Simulation summary

In2SnS in I-42d
functional: PBEsol
lowest zone-center optical phonon frequency (negative if imaginary): 36.73 cm⁻¹

ordered Mg0.75Cd0.25Te0.25S0.75 in R3m, #160, +1% [11-20] uniaxial strain
functional: PBEsol
lowest zone-center optical phonon frequency (negative if imaginary): 59.81 cm⁻¹
average electronic part of the relative permittivity: 5.118
zero-frequency electronic refractive index (directional average): 2.262

Pt5Ti in Cmmm, #65
functional: HSE06
lowest zone-center optical phonon frequency (negative if imaginary): 95.07 cm⁻¹

CuZrSi2 in P4/nmm, #129, using the ZrCuGe2 cell parameters
functional: HSE06
lowest zone-center optical phonon frequency (negative if imaginary): 128.8 cm⁻¹